Calculated properties

* AgCdAlTe$_{3}$ [I$\bar{4}$2d], temperature: 300: r²SCAN+rVV10 c-axis lattice thermal conductivity at 300 K from the Boltzmann transport equation with r2SCAN 1.40 W/m·K, gain in phonon thermal conductivity at 300 K on removing isotope scattering (r2SCAN with a dispersion correction) 0.35 %
* 3R-copper aluminum oxide: r²SCAN c-axis lattice thermal conductivity at 300 K from the Boltzmann transport equation with r2SCAN 74.78 W/m·K, r2SCAN BTE mean free path Λ$_{50}$ at 50% thermal conductivity accumulation at 300 K 83.4 nm, average lattice thermal conductivity κ$_{L}$ at 300 K without isotope scattering (Boltzmann transport equation, r2SCAN) 63.33 W/m·K, r2SCAN BTE 4ph share of heat-carrying phonon scattering at T = 300 K 9.1 %, κ$_{L}$ along the highest-κ direction at 300 K (r2SCAN, BTE) 74.78 W/m·K [measured: thermal conductivity 3.5 W/(m K) (delafossite, 298 K, bulk material)]